DFT results

Formula, Space group, Theory, C_abs/V of a small sphere in water (400–700 nm) [μm²/μm³], C_abs/V of a small sphere in water (700–1350 nm) [μm²/μm³]
Sr3Pd2Zn3 intermetallic, No. 63, DFT-r2SCAN, 30, 5.8
Zn2Ga3 intermetallic, No. 12, DFT-r2SCAN, 3.4, 0.84
Ti3Ir4Al, Pmma, DFT-r2SCAN, 8.9, 4.6
CePd2Ga3 intermetallic, No. 191, DFT-r2SCAN, 21, 5.8
Cu2Au8Al intermetallic, No. 12, DFT-r2SCAN, 28, 1.7
strontium platinum antimonide (Sr3Pt2Sb3), No. 63, r2SCAN+rVV10, 15, 6.6
Ti2Ta3Rh intermetallic, No. 12, DFT-r2SCAN, 14, 3.7
ordered Sr0.5Ca0.5NiIn2, No. 38, DFT-r2SCAN, 17, 7.1
Ba2Pt6InSi, C2/m, DFT-r2SCAN, 15, 5.9
Ba2Au6ZnAl intermetallic, No. 166, DFT-r2SCAN, 25, 5.7
Au5GeSb4, No. 139, DFT-r2SCAN, 7.6, 1.7
La5MgGa4 intermetallic, No. 123, DFT-r2SCAN, 17, 3.8